Pt at infinite dilution in Zr<sub>5</sub>C<sub>4</sub> in R-3m was studied in r2SCAN meta-GGA, where its ΔH<sub>sol</sub>(Pt) equals 0.17 eV, its enthalpy of solution of Pt at saturation equals 2.36 eV and its relaxation volume of the Pt solute equals 12.8 Å3.